TiAl (P-6m2, #187), neutral Al on the Ti site (Al(Ti)), Al-rich limit, 36-atom supercell by revTPSS (remark: doubtful: it includes the strain energy of another functional's geometry) => defect formation energy -1.12 eV
SnGeSi (11-20) surface (P3m1, #156), H-terminated 4.2 Å slab by r²SCAN => distance between the slab's top and bottom atomic planes, not counting H 2.199 Å, minimum interatomic distance excluding H atoms 2.380 Å
Pa (Fm-3m, #225), substitutional Ta dopant (Ta(Pa)), on 1 of 27 sublattice sites by MACE-MPA-0 (machine-learned potential) => substitution energy 0.71 eV
layered hexagonal AlN, Ge on the Al site (Ge(Al)), on 1 of 16 sublattice sites by PBE+D3 => calculated largest spacing between adjacent energy levels near the Fermi level 1.704 eV, calculated energy separation between the highest filled and lowest empty states 0.000 eV; vs expt.: undoped AlN (wurtzite, P63mc): band gap = 6.0 eV (300 K)